Simulation summary

Compound  System  Functional  Remark  Polar angle of the tail axis measured from the substrate normal [°]
bare Ti(0001) substrate  ordered monolayer of the amine C10H6F17N (R-NH2 → RNH2*, R = 1H,1H,2H,2H-perfluorodecyl), 3.37 molecules per nm², 1 per cell  rev-vdW-DF2  this kind of calculation missed its lab check; r2SCAN+rVV10's magnetism here may be an artefact; such tilts were far too large; without spin, though the layer may be magnetic  31
bare Ta(110)  ordered monolayer of the amine C12H27N (R-NH2 → RNH2*, R = dodecyl), 4.35 molecules per nm², 1 per cell  rev-vdW-DF2  this kind of calculation missed its lab check; such tilts were far too large  35
bare Pt(111) substrate  ordered monolayer of the phosphonic acid C6H2F5O3P (R-PO(OH)2 → RPO3H* + ½ H2, R = pentafluorophenyl), 3 molecules per nm², 1 per cell  rev-vdW-DF2  this kind of calculation missed its lab check; such tilts were far too large  27
bare Ir(111) substrate  ordered monolayer of the phosphonic acid C18H39O3P (R-PO(OH)2 → RPO3* + H2, R = octadecyl), 3.93 molecules per nm², 1 per cell  rev-vdW-DF2  this kind of calculation missed its lab check; such tilts were far too large  46
clean rutile TiO2 (110) surface  ordered monolayer of the phosphonic acid C10H6F17O3P (R-PO(OH)2 → RPO3H* + H*, R = 1H,1H,2H,2H-perfluorodecyl, H* on a surface anion), 2.61 molecules per nm², 1 per cell  rev-vdW-DF2  this kind of calculation missed its lab check; sensitive to the slab's thickness; such tilts were far too large  51
bare monoclinic HfO2(001)  ordered monolayer of the thiol C11H22S (R-SH → RS* + H*, R = undec-10-enyl, H* on a surface anion), 3.79 molecules per nm², 1 per cell  rev-vdW-DF2  this kind of calculation missed its lab check; such tilts were far too large  48
bare Re(0001) substrate  ordered monolayer of the thiol C12H26S (R-SH → RS* + ½ H2, R = dodecyl), 5.08 molecules per nm², 1 per cell  rev-vdW-DF2  this kind of calculation missed its lab check; such tilts were far too large  26
bare NiAl(110)  ordered monolayer of the carboxylic acid C9H18O2 (R-COOH → RCOO* + ½ H2, R = octyl), 4.33 molecules per nm², 1 per cell  rev-vdW-DF2  this kind of calculation missed its lab check; such tilts were far too large  40